First-principles data

When SnAt2 in P63mc, #186 is calculated with r²SCAN+rVV10 shifted to the HSE06 gap, the long-wavelength limit of the optical refractive index n∞ is 2.95, the ε∞ is 8.69, the real part of the complex refractive index at 589 nm is 3.53, the long-wavelength refractive-index anisotropy is 0.001, the birefringence at 589 nm is 0.130 and the direct absorption onset at α = 1 μm⁻¹ is 1.90 eV. We ran r²SCAN+rVV10 shifted to the HSE06 gap on Cs2LaCeSe4 in P-3m1 and found that its long-wavelength limit of the optical refractive index n∞ is 2.07, its ε∞ is 4.28, its real part of the complex refractive index at 589 nm is 2.13, its long-wavelength refractive-index anisotropy is 0.066, its birefringence at 589 nm is 0.077 and its Abbe no. is 23. When Ra2MnAs2 in Ibam is calculated with r²SCAN+rVV10 shifted to the HSE06 gap, the long-wavelength limit of the optical refractive index n∞ is 3.00, the ε∞ is 9.01, the real part of the complex refractive index at 589 nm is 3.81, the long-wavelength refractive-index anisotropy is 0.228, the birefringence at 589 nm is 0.625 and the direct absorption onset at α = 1 μm⁻¹ is 1.51 eV. We ran r²SCAN shifted to the HSE06 gap on RbLiBaF4 in Cmcm and found that its long-wavelength limit of the optical refractive index n∞ is 1.50, its ε∞ is 2.26, its real part of the complex refractive index at 589 nm is 1.51, its long-wavelength refractive-index anisotropy is 0.010, its birefringence at 589 nm is 0.011 and its Abbe no. is 95. We ran r²SCAN shifted to the HSE06 gap on CeB12H12 in P31c and found that its long-wavelength limit of the optical refractive index n∞ is 2.32, its ε∞ is 5.40, its real part of the complex refractive index at 589 nm is 1.49, its long-wavelength refractive-index anisotropy is 0.124, its birefringence at 589 nm is 0.145 and its direct absorption onset at α = 1 μm⁻¹ is 1.11 eV. When Ga5As3Se3 in Pmm2, #25 is calculated with r²SCAN+rVV10 shifted to the HSE06 gap, the long-wavelength limit of the optical refractive index n∞ is 2.91, the ε∞ is 8.48, the real part of the complex refractive index at 589 nm is 3.31, the long-wavelength refractive-index anisotropy is 0.027, the birefringence at 589 nm is 0.086 and the direct absorption onset at α = 1 μm⁻¹ is 1.99 eV. When CsHgSbTe3 in Cmc21 is calculated with r²SCAN+rVV10 shifted to the HSE06 gap, the long-wavelength limit of the optical refractive index n∞ is 3.54, the ε∞ is 12.5, the real part of the complex refractive index at 589 nm is 4.19, the long-wavelength refractive-index anisotropy is 0.884, the birefringence at 589 nm is 1.080 and the direct absorption onset at α = 1 μm⁻¹ is 1.04 eV. When TlNaRb2F6 in Fm-3m, #225 is calculated with r²SCAN shifted to the HSE06 gap, the long-wavelength limit of the optical refractive index n∞ is 1.49, the ε∞ is 2.22, the real part of the complex refractive index at 589 nm is 1.50, the Abbe no. is 61, the direct absorption onset at α = 1 μm⁻¹ is 6.32 eV and the calculated absorption onset relative to the band gap is 0.63 eV. When BiTlKCs in F-43m, #216 is calculated with r²SCAN+rVV10 shifted to the HSE06 gap, the long-wavelength limit of the optical refractive index n∞ is 3.77, the ε∞ is 14.2, the real part of the complex refractive index at 589 nm is 3.64, the direct absorption onset at α = 1 μm⁻¹ is 1.12 eV, the calculated absorption onset relative to the band gap is 0.97 eV and the direct absorption onset at α = 10 μm⁻¹ is 1.22 eV. We ran r²SCAN+U shifted to the HSE06 gap on Mn4Y2Ba2O11 in Cmmm, #65 and found that its long-wavelength limit of the optical refractive index n∞ is 2.23, its ε∞ is 4.97, its real part of the complex refractive index at 589 nm is 2.35, its long-wavelength refractive-index anisotropy is 0.102, its birefringence at 589 nm is 0.213 and its Abbe no. is 10. We ran r²SCAN shifted to the HSE06 gap on Rb2ThMo3O12 in C2/c and found that its long-wavelength limit of the optical refractive index n∞ is 1.94, its ε∞ is 3.78, its real part of the complex refractive index at 589 nm is 1.99, its long-wavelength refractive-index anisotropy is 0.026, its birefringence at 589 nm is 0.029 and its Abbe no. is 29. When ordered Sr0.5Ca1.5NI in P3m1, #156 is calculated with r²SCAN shifted to the HSE06 gap, the long-wavelength limit of the optical refractive index n∞ is 2.22, the ε∞ is 4.95, the real part of the complex refractive index at 589 nm is 2.34, the long-wavelength refractive-index anisotropy is 0.061, the birefringence at 589 nm is 0.076 and the Abbe no. is 13.